Sc$_2$ReO$_5$ (space group P4/n)
functional: r2SCAN+D3(BJ)
remark: doubtful: the cell is unstable against strain in DFT
Voigt–Reuss–Hill shear modulus: 46.44 GPa
Hill Young's modulus E$_H$: 127.5 GPa
C11: 288.2 GPa
C12: 149.0 GPa
C13: 88.19 GPa
C33: 279.1 GPa